Simulation summary

formula, system, theory, remark, shortest adsorbate–surface S–Ti distance [Å]
"MeSH adsorbed on TiN(111), with a full layer of O in the places of the next N", "molecular adsorption, coverage 1.08 nm⁻²", RPBE, the slab relaxes otherwise than in r2SCAN+rVV10; an idealized termination, 2.59
BuSH adsorbed on bare C54-TiSi2(001), "coverage 0.64 per nm², intact", optB88-vdW, "the thin slab distorts; the surface is metastable, as it has a lower form", 2.58